First-principles data

thortveitite-type indium pyrosilicate (110), 15.6 Å slab by rVV10 -> electron affinity 5.16 eV
ordered InSe$_{0.5}$S$_{0.5}$ (Cm), sheet, 1L by PBEsol+D3(BJ) -> electron affinity 3.58 eV
YLuO$_3$ (11-20) (P3m1), 5.4 Å slab by PBEsol -> electron affinity 1.63 eV
Al$_3$GaTe$_2$Se$_2$, sheet by r2SCAN (remark: doubtful) -> electron affinity 3.51 eV
SnBiSbTe4 (C2/m), sheet, 2 layers by rev-vdW-DF2 -> electron affinity 4.56 eV
Ga$_2$AlP$_3$ (11-20) (P3m1), 7.7 Å slab by HSE06@PBE -> electron affinity 4.01 eV
clinoenstatite-type magnesium metagermanate (001), 7.6 Å slab by vdW-DF2 -> electron affinity 5.10 eV
Al$_2$NP (11-20) (R3m), 5.2 Å slab by PBEsol+D3(BJ) -> electron affinity 4.45 eV
ordered Mo$_{0.5}$W$_{0.5}$Se$_2$, Cr on the W site in a sheet, Cr doping level: 25% by r2SCAN (remark: doubtful) -> electron affinity 4.09 eV
ordered Sn$_{0.5}$Si$_{0.5}$O$_2$ (110) (I4$_1$/amd), 9.3 Å slab by LDA -> electron affinity 6.76 eV
ordered MoSe$_{1.25}$S$_{0.75}$, sheet by HSEsol (remark: doubtful) -> electron affinity 3.72 eV
AgO$_4$I (110) (I-42m), 3.7 Å slab by PBE -> electron affinity 6.10 eV